cassiterite (tin dioxide), magnesium substituting for tin (Mg_Sn), charge -1, spin 1/2, about Cs symmetry, nucleus: Sn with 6 O at 1.99 to 2.17 Å, 2.17 Å from the atom with the most spin | PBEsol on HSE06 geometries | net spin on the atom (in its Voronoi cell) -0.006 electrons
Pca2_1 ZrO2 (011) slab in vacuum (8 cation layers), polar axis c, in-plane lattice relaxed, with areas as cut, with 1 × (OH⁻ added on the positive face and H⁺ added on the negative face) per 38 Å² cell | one-shot HSE06 on r²SCAN+rVV10 orbitals and geometries (remark: not checked against measurements; sensitive to the arrangement of H; the k-mesh can miss a band edge) | ionisation energy (polarization's positive face) 7.80 eV | ionisation energy (polarization's negative face) 6.95 eV | electron affinity (polarization's positive face) 2.47 eV | electron affinity (polarization's negative face) 1.62 eV | calculated band gap (counting any surface states) 5.3 eV
electron-impact fragmentation of Si(SiH3)F3 gas into the cation Si(SiH3)F2⁺ and the atomic anion F⁻ | r²SCAN-D4//ωB97X-D3(BJ) (remark: not checked against measurements) | thermochemical threshold energy at 0 K 11.02 eV
gas-phase abstraction pathway from SnCl4 + CH3 to SnCl3 + CH3Cl | ωB97X-D3(BJ) | Hirshfeld charge on the Sn in the first product 0.51 e | C-Cl distance (new bond in the second product) 1.77 Å | C-Cl Mayer bond order (new bond in the second product) 0.97 | Hirshfeld charge on the C in the second product -0.08 e
Nb2AlC MAX phase in P63/mmc, r2SCAN structure | LAK | ballistic conductance per area (across the (0001) plane) 0.251 ×10¹⁵ S/m² | ballistic conductance per area (across the (10-10) plane) 0.656 ×10¹⁵ S/m² | ballistic conductance per area (across the (11-20) plane) 0.667 ×10¹⁵ S/m² | ballistic conductance per area (across the (10-11) plane) 0.648 ×10¹⁵ S/m²
amorphous InGaZnO4 (cooled at 3 K/ps), O atom (bonded to 2 Ga and 1 Zn; 2.99 Å from the defect) at an O vacancy (charge 0; the missing O was bonded to 1 Ga and 2 Zn; nearest metals Zn at 1.5 Å, Ga at 1.7 Å, Zn at 1.9 Å, Zn at 3.2 Å and Zn at 3.5 Å) | LAK on r²SCAN geometries (remark: such values missed their lab check; a learned potential made the glass) | quadrupole coupling C_Q of ¹⁷O 4.37 MHz
vapor-phase GaCl(PH3) splitting into neutral GaCl and PH3 fragments | PBE0-D3(BJ)//ωB97X-D3(BJ) (remark: not checked against measurements) | bond dissociation energy at 0 K 0.19 eV
gas-phase DEA reaction SiClI + e⁻ → SiI + Cl⁻ | PBE0-D3(BJ)//ωB97X-D3(BJ) (remark: not checked against measurements) | thermochemical threshold energy at 0 K 0.74 eV
4H-SiC in P63mc, La on C's site, on the 2b site with 4 Si neighbours at a mean 1.88 Å | DD-RSH-CAM (remark: less sure for a partly filled d or f shell; an unsure finite-size correction; this method missed its lab check) | transition level above valence band (+5/+3) 0.39 eV | transition level below conduction band (+5/+3) 2.95 eV
scandium trialuminide (Al3Sc) in Pm-3m, unsupported 0.61-nm-thick nanosheet with (100) faces, made, 3 atomic layers, both faces Al-terminated, with 6 O atoms/nm² adsorbed in an ordered layer on the top face, 300 K, current along [011] | PBEsol on rescaled r²SCAN geometries (remark: not checked against measurements) | ballistic conductance per width 3.84 G₀/nm | ballistic conductance per cross-sectional area 0.487 ×10¹⁵ S/m² | ratio to the bulk's ballistic conductance per area 0.844 | ratio to the bulk's conductivity (at the same constant relaxation time) 0.700 | ratio to the clean film's ballistic conductance (along the same crystal direction) 0.689
wurtzite Al0.75Sc0.25N with Zn on 4.17% of the cation sites and O on 4.17% of the anion sites, stress-free, one quasi-random Al34Sc12Zn2N46O2 cell, lowest unconstrained path found for polarization reversal in 48 formula units | r²SCAN+rVV10 (remark: not checked against measurements) | switching barrier 76.5 meV per formula unit
a parallel bilayer of SnS2 on HfS2 midway between AbC AbC and AbC BcA stacking, sites lettered from the bottom, anions in capitals, strained to a common lattice | LDA (remark: not checked against measurements) | energy relative to AbC AbC stacking 24.90 meV per unit cell | interlayer spacing between the facing atomic planes 2.966 Å | electrostatic potential step (vacuum above minus below) -21.3 mV